Formula  Symmetry  Case  Functional  Remark  Result
ordered CdS$_{0.6}$Se$_{0.2}$Te$_{0.2}$  Imm2  -  r2SCAN meta-GGA  -  computed smallest direct gap 0.935 eV
CaSrZr2O6  P4/mmm  at 5 GPa  DFT (PBEsol)  -  volume 13.6 Å³ per atom
α-Nb$_2$C  Pnma  +1.5% biaxial strain in the (001) plane  DFT (PBEsol)  -  longest distance from C to its first shell of neighbours 2.237 Å; strain normal to the (001) plane -1.023 %
ordered AlAs$_{0.5}$Sb$_{0.5}$  R3m  +2% biaxial strain in the (11-20) plane, other dimensions held  PET-OMAD-S (machine-learned potential)  -  energy relative to the unstrained cell 8.945 meV/atom; mean in-plane stress, positive in tension 2.635 GPa
GaAlBN$_3$  Cm  -  rev-vdW-DF2  doubtful  hole mass (harmonic mean over directions) 0.867 m_e
ordered Hf$_{0.75}$Zr$_{0.25}$O$_2$  P-4m2  -  MS2  -  electron effective mass 0.98 electron masses
Y$_2$CoMnO$_6$  P-6m2  -  MACE-MPA-0 (machine-learned potential)  -  shear modulus (Hill average) 50.71 GPa; Young's modulus (Hill average) 136.2 GPa; elastic constant C11 180.3 GPa; elastic constant C12 114.4 GPa; elastic constant C13 126.6 GPa; elastic constant C33 217.4 GPa
MgCd$_3$Zn$_3$O$_7$  Cm  -  mBJ  -  computed smallest direct gap 2.024 eV